Within HSE06 ΔSCF on r2SCAN+rVV10 geometries, a surface N atom (bonded to 2 Si, and to Si of the adsorbate; 1.0 Å below the adsorbate-free surface's top heavy atom) beside the adsorbed product of the step N-H* + SiMe3(NMe2) → N-SiMe3* + HNMe2 on a-Si₃N₄ with 4.3 NH₂ sites and 4.3 NH sites per nm² of surface (adsorption density 0.86 nm⁻²) (remark: its lab check passed, but had no case like this; one small patch, and a learned potential made the glass; the surface is metastable, as it has a lower form; the product may have lower forms) is found to have a N 1s BE (vs. E_vac of the adsorbate-free surface, one-point calibration to experiment) of 400.87 eV and a N 1s binding energy shift relative to the substrate peak of -0.20 eV.

Within RPBE ΔSCF on r2SCAN+rVV10 geometries, an N atom (in C8H24N4Ta; bonded to 2 C and Ta, and to Si of the surface) of reacted Ta(NMe2)5 (split into C8H24N4Ta (on Co and Si) and C2H6N (on Si)) on pristine CoSi₂(111) terminated by a complete Si–Co–Si triple layer (adsorption density 0.91 nm⁻²) (remark: its lab check passed, but had no case like this; other products may be lower) is found to have an E_B(N 1s) (E_F = 0, calibrated to one experimental line) of 398.77 eV.

Within PBEsol ΔSCF on r2SCAN+rVV10 geometries, an N atom (in C8H20MoN3; bonded to C and Mo; accepting an H bond from O; one of 2 alike) of the adsorbed product of the step O-Mo(NtBu)2(NMe2)* + NH3 → O-Mo(NtBu)2(NH2)* + HNMe2 (earlier: Mo(NtBu)2(NMe2)2 binds at O-H and loses NMe2 as HNMe2) on hydroxylated α-cristobalite SiO₂(101) (single silanols, 4.9 OH/nm²) (adsorption density 0.61 nm⁻²) (remark: its lab check passed, but had no case like this; the product may have lower forms) is found to have a N 1s BE (vs. E_vac of the adsorbate-free surface, one-point calibration to experiment) of 403.13 eV.

Within r2SCAN ΔSCF on r2SCAN+rVV10 geometries, an N atom (in NH2; bonded to 2 H, and to 2 Ir of the surface; one of 2 alike) of the adsorbed product of the step N2H4 → NH2* + NH2* (N2H4 dissociates at its N-N bond) on Ir(111) (clean surface) (adsorption density 0.98 nm⁻²) (remark: the product may have lower forms) is found to have an E_B(N 1s) (E_F = 0, calibrated to one experimental line) of 398.59 eV.

An N atom (bonded to 2 H and N, and to Al of the surface) of intact adsorbed N2H4 on a-Al₂O₃ (7.2 F/nm²) (adsorption density 0.90 nm⁻²) was studied in PBEsol ΔSCF on r2SCAN+rVV10 geometries (remark: its lab check passed, but had no case like this; one small patch, and a learned potential made the glass; the surface is metastable, as it has a lower form), where its N 1s BE (vs. E_vac of the adsorbate-free surface, one-point calibration to experiment) equals 408.29 eV.

Within PBEsol ΔSCF on r2SCAN+rVV10 geometries, an N atom (in C9H17HfN2O3; bonded to 2 C and Hf, and to Hf of the surface; one of 2 alike) of the adsorbed product of the step O-Hf(C5H5)(NMe2)2* + O3 → O-Hf(NMe2)2(C5H5O3)* (earlier: HfCp(NMe2)3 binds at O-H and loses NMe2 as HNMe2) on (1̄11)-oriented monoclinic HfO₂ after surface hydroxylation (2.3 × 10¹⁴ terminal and 2.3 × 10¹⁴ bridging OH groups/cm²) (adsorption density 0.76 nm⁻²) (remark: its lab check passed, but had no case like this; the product may have lower forms) is found to have a N 1s BE (vs. E_vac of the adsorbate-free surface, one-point calibration to experiment) of 403.19 eV.

Within HSE06 ΔSCF on r2SCAN+rVV10 geometries, an N atom (bonded to H, N and C) of intact adsorbed benzotriazole on bare Si(100) in the p(2×2) buckled-dimer reconstruction (adsorption density 0.85 nm⁻²) (remark: its lab check passed, but had no case like this; less sure, as electrons probably drifted into a level that the hole pulls down) is found to have a N 1s BE (vs. E_vac of the adsorbate-free surface, one-point calibration to experiment) of 407.08 eV.

An N atom (bonded to 6 Ti at 2.06 to 2.16 Å; 1.0 Å into the electrode from the electrode's outer plane that the polarization points towards) in a stack of orthorhombic Hf0.5Zr0.5O2 between TiN(111) electrodes with 5.6 more O per nm² was studied in PBEsol ΔSCF on r2SCAN geometries (remark: atoms' shifts narrowly missed their lab check; one small model of the interface; the oxide has a head-to-head domain wall), where its E_B(N 1s) relative to E_F, calibrated to one measured peak equals 397.86 eV, its N 1s chemical shift from the mean binding energy in the electrode interior equals 0.62 eV, its initial-state contribution to the N 1s core-level shift relative to the mean line inside the electrode equals 0.49 eV and its final-state contribution to the N 1s core-level shift relative to the mean line inside the electrode equals 0.13 eV.

An N atom (in C8H24N4Ta; bonded to 2 C and Ta; N-C 1.45 Å, N-Ta 2.05 Å) of the adsorbed product of the step Ta(NMe2)5 → Ta(NMe2)4* + NMe2* on pristine am-InGaZnO₄ surface (adsorption density 0.86 nm⁻²) was studied in PBEsol ΔSCF on r2SCAN+rVV10 geometries (remark: its lab check passed, but had no case like this; one small patch, and a learned potential made the glass; the product may have lower forms), where its N 1s BE (vs. E_vac of the adsorbate-free surface, one-point calibration to experiment) equals 403.72 eV.

An N atom (bonded to 2 C, and to Ru of the surface) of intact adsorbed pyridine on bare Ru(0001) (coverage 0.99 per nm²) was studied in RPBE ΔSCF on r2SCAN+rVV10 geometries (remark: its lab check passed, but had no case like this), where its E_B(N 1s) (E_F = 0, calibrated to one experimental line) equals 398.11 eV.

Within HSE06 ΔSCF on r2SCAN+rVV10 geometries, an N atom (in C6H18HfN3; bonded to 2 C and Hf; one of 3 alike) of the adsorbed product of the step O-H* + Hf(NMe2)4 → O-Hf(NMe2)3* + HNMe2 on AlN(10-10), with one OH on each top Al and one H on each top N (coverage 1.08 per nm²) (remark: its lab check passed, but had no case like this; the surface is metastable, as it has a lower form; the product may have lower forms) is found to have a N 1s BE (vs. E_vac of the adsorbate-free surface, one-point calibration to experiment) of 401.91 eV and a N 1s binding energy shift relative to the substrate peak of 0.02 eV.

Within r2SCAN ΔSCF on r2SCAN+rVV10 geometries, an N atom (in C11H24HfN3; bonded to 2 C and Hf; N-C 1.44 to 1.45 Å, N-Hf 2.04 Å) of reacted HfCp(NMe2)3 (turned into C11H24HfN3 (with H from the slab, on O)) on (1̄11)-oriented monoclinic ZrO₂ after surface hydroxylation (4.5 × 10¹⁴ OH/cm² in bridging sites) (adsorption density 0.75 nm⁻²) (remark: its lab check passed, but had no case like this; other products may be lower) is found to have a N 1s BE (vs. E_vac of the adsorbate-free surface, one-point calibration to experiment) of 402.43 eV.